Calculated properties

Task: estimate the PBEsol result for a neutral vacant Ge site in rhombohedral Ge3Si3N8 (space group #146) (28-atom host supercell).
Answer: calculated largest gap near EF 2.372 eV and calculated energy of the lowest unoccupied state relative to the highest occupied state 0.000 eV

Q: What does HSE03 give for a neutral vacant O site (4-fold site) in tetragonal Hf3TiO8 (space group #121) (24-atom host supercell)?
A: The calculated largest gap near EF is 3.003 eV and the calculated energy of the lowest unoccupied state relative to the highest occupied state is 1.249 eV.

Task: estimate the PBEsol result for a neutral vacant Si site in thortveitite-type Y2Si2O7 (33-atom host supercell).
Answer: calculated largest gap near EF 2.351 eV and calculated energy of the lowest unoccupied state relative to the highest occupied state 0.754 eV

Task: estimate the r²SCAN result for hexagonal Zn3SSe2 (space group #186).
Answer: calculated largest gap near EF 1.850 eV and calculated energy of the lowest unoccupied state relative to the highest occupied state 1.850 eV